When Ge₂Pd (space group Pa-3) is calculated with r2SCAN meta-GGA, the calculated band-gap energy is 0.0 eV.